DFT results

HfO7Si2Sn (#5) / r²SCAN / cell length a 7.013 Å / cell length b 8.667 Å / c-axis length 4.661 Å / β (conventional cell) 100.5 °
GaMg3Pd12 (#123) / r²SCAN / cell length a 3.936 Å / c-axis length 15.55 Å
Al2BaPt2 (#139), Pd atom occupying a Pt lattice site, with 25% palladium / r²SCAN / cell length a 4.236 Å / c-axis length 12.11 Å / average bond length at the dopant site (4 nearest neighbors) 2.542 Å / ΔV_atom/V_atom 0.375 %
F6Ni3O6Sb4 (#217), N atom occupying an O lattice site, on 1 of 12 sublattice sites / HSE (remark: not the ground state) / cell length a 8.101 Å / average bond length at the dopant site (3 nearest neighbors) 1.961 Å / ΔV_atom/V_atom -1.027 %